DFT results

compound & system & theory & remark & result \\
\hline
Ge(001)-(2×1), bare except at the reaction site & reaction SbH2* → SbH* + H* (decomposition of an adsorbed fragment; the group's H moves to a surface Ge atom that is two bonds from its site, and its Sb atom bonds to a surface Ge atom that is two bonds from its site) at the two atoms of one dimer (Ge-SbH2 and Ge-H), 2.56 nm² slab cell & r²SCAN+rVV10 & not checked against measurements & reaction energy (ΔE_rxn) -0.31 eV; ΔE to the best-site product found -0.75 eV \\
SiClCH3* → CH3* + SiCl* on HfSi(210) & - & non-spin-polarized r²SCAN+rVV10//rev-vdW-DF2 & the same calculation in rev-vdW-DF2 missed its lab check; these minima needn't be the lowest & ΔE‡_fwd relative to the local minimum adjoining the TS on the reactant side 1.127 eV; Ea,rev from the local minimum directly following the TS 0.148 eV \\